Computed values

compound; space group; functional; electron effective mass [m_e]
monoclinic CaAlCl₅; C2/c; r²SCAN+rVV10; 0.53
monoclinic CsPmSiO₄; P2₁/m; DFT-r2SCAN; 0.55
cubic Ca₂OsH₆; Fm-3m; DFT-r2SCAN; 0.76
MgTiNi2Sb2; I-42d; DFT-r2SCAN; 1.10